Computed values

According to DFT (PBE), As_Ga⁰ in ordered In0.5Ga0.5Sb0.5As0.5 in P3m1 (simulation box of 36 atoms) has a calculated energy of the lowest unoccupied state relative to the highest occupied state of 0.000 eV.

At the PBE+D3(BJ) level, As_Sb (next to 3 Ga and 1 In) in InGa2Sb3 in P3m1 (on 1 of 12 sublattice sites) shows a calculated energy of the lowest unoccupied state relative to the highest occupied state of 0.000 eV.

According to B3LYP, Sb substituting for Se (4-fold site) in K4SrSe2F2 in P4/mmm (12.5% Sb) has a calculated energy of the lowest unoccupied state relative to the highest occupied state of 1.577 eV, a cell spin magnetic moment of 1 μB and a largest atomic spin magnetic moment of 0.309 μB.

At the DFT-LDA level, C substituting for Si (site 3 of 3) in open-framework Si (Si24) in Cmcm (1 in 36) shows a calculated energy of the lowest unoccupied state relative to the highest occupied state of 0.158 eV.